HfZr2TiS6O2 (space group C2) by WC (remark: doubtful: the cell and its end members may not have kept one structure) → ΔE_mix vs. C222 HfZr2TiO8 and C222 HfZr2TiS8 211.2 meV/atom